{"formula": "triclinic (NH₄)₂TiP₄O₁₃", "sg": "P1̄", "xc": "r²SCAN+rVV10", "B/G": 1.39, "longitudinal wave speed cL [km/s]": 5.06, "transverse acoustic velocity [km/s]": 3.07, "average sound velocity [km/s]": 3.39, "θD [K]": 464, "amorphous limit of the lattice thermal conductivity [W/m-K]": 1.3}
{"formula": "Na2PbCl6", "sg": "R-3", "xc": "HSE06 hybrid DFT", "calculated VBM–CBM gap [eV]": 2.9}
{"formula": "LaFeBC", "sg": "P4/nmm", "xc": "r2SCAN meta-GGA", "remark": "metallic, and in good metals electrons carry most of the heat", "B/G": 1.90, "longitudinal wave speed cL [km/s]": 5.68, "transverse acoustic velocity [km/s]": 3.16, "average sound velocity [km/s]": 3.51, "θD [K]": 428, "amorphous limit of the lattice thermal conductivity [W/m-K]": 1.1}
{"formula": "Hg4CdF12", "sg": "I4/mmm", "xc": "r2SCAN meta-GGA", "mean Bader atomic volume of mercury [Å³]": 17.5, "mean Bader atomic volume of cadmium [Å³]": 13.8, "mean Bader atomic volume of fluorine [Å³]": 15.1}
{"formula": "orthorhombic NiMn₃Cl₈", "sg": "C222", "xc": "r²SCAN+U", "me* along c [mₑ]": 3.4, "electron effective mass along a [mₑ]": 5.1}
{"formula": "tetragonal VCo₅Ga₂", "sg": "I4/mmm", "xc": "r2SCAN meta-GGA", "V 3d contribution to N(EF) in states per eV per V atom": 0.97, "Co 3d contribution to N(EF) in states per eV per Co atom": 0.61, "Ga 4s contribution to N(EF) in states per eV per Ga atom": 0.023, "Ga 4p contribution to N(EF) in states per eV per Ga atom": 0.10}
{"formula": "monoclinic Y₄PdTe₂Se", "sg": "P2/m", "xc": "r²SCAN+rVV10", "mean imaginary part of the interband dielectric function from 800 to 2500 nm": 19}
{"formula": "monoclinic Ba₂ScTcO₆", "sg": "C2/m", "xc": "r2SCAN meta-GGA", "Vzz at the Sc nucleus [×10²¹ V/m²]": 0.68, "EFG asymmetry parameter η at the Sc site": 0.39, "magnitude of e²qQ/h at the Sc site [MHz]": 3.60, "max. NQR freq. (Sc) [MHz]": 0.760}